{"compound": "anatase TiO2", "space_group": "I41/amd", "system": "Cu on Ti's site, charge -2, spin 1/2, about C2v symmetry, nucleus: Ti with 6 O at 1.83 to 2.02 Å, 2.99 Å from the atom with the most spin, mean of 4 alike", "method": "HSE06 hybrid DFT", "remark": "hardly checked against measurements for such a metal", "⁴⁷Ti hyperfine matrix eigenvalue with the smallest absolute value [MHz]": 0.07, "⁴⁷Ti principal hyperfine coupling constant (intermediate in magnitude) [MHz]": 0.43, "⁴⁷Ti principal hyperfine coupling constant (largest in magnitude) [MHz]": 0.58, "a_iso^core(⁴⁷Ti) [MHz]": -0.06}
{"compound": "c-indium sesquioxide", "system": "(Ti_In–V_In) defect complex, charge -1, spin 1/2, on the In site with 6 O at a mean 2.18 Å and the In site with 6 O at a mean 2.19 Å, about C1 symmetry, nucleus: Ti with 6 O at 1.82 to 2.22 Å, part of the defect, 5.28 Å from the atom with the most spin", "method": "HSE06 hybrid DFT", "remark": "transition-metal guests' couplings missed their lab check; this charge is never the stable one", "⁴⁷Ti hyperfine matrix eigenvalue with the smallest absolute value [MHz]": 0.04, "⁴⁷Ti principal hyperfine coupling constant (intermediate in magnitude) [MHz]": 0.05, "⁴⁷Ti principal hyperfine coupling constant (largest in magnitude) [MHz]": -0.05, "a_iso^core(⁴⁷Ti) [MHz]": -0.01}
{"compound": "monoclinic ZrO2", "space_group": "P21/c", "system": "Ti on Zr's site, charge -2, spin 1, about C1 symmetry, nucleus: Ti with 7 O at 2.15 to 2.35 Å, part of the defect and with the most spin", "method": "HSE06 hybrid DFT", "remark": "transition-metal guests' couplings missed their lab check; much of the isotropic part may be the PAW potential's error; the orbital term is left out, and may be large", "⁴⁷Ti hyperfine matrix eigenvalue with the smallest absolute value [MHz]": 33.8, "⁴⁷Ti principal hyperfine coupling constant (intermediate in magnitude) [MHz]": 40.4, "⁴⁷Ti principal hyperfine coupling constant (largest in magnitude) [MHz]": 44.9, "a_iso^core(⁴⁷Ti) [MHz]": 48.8}
{"compound": "monoclinic hafnium dioxide", "system": "(Ti_Hf–H_i) defect complex, charge 0, spin 1/2, about C1 symmetry, nucleus: Ti with 7 O at 2.08 to 2.20 Å and 1 H at 2.20 Å, part of the defect and with the most spin", "method": "HSE06 hybrid DFT", "remark": "transition-metal guests' couplings missed their lab check; much of the isotropic part may be the PAW potential's error; the orbital term is left out, and may be large", "⁴⁷Ti hyperfine matrix eigenvalue with the smallest absolute value [MHz]": 23.6, "⁴⁷Ti principal hyperfine coupling constant (intermediate in magnitude) [MHz]": 30.5, "⁴⁷Ti principal hyperfine coupling constant (largest in magnitude) [MHz]": 80.2, "a_iso^core(⁴⁷Ti) [MHz]": 61.3}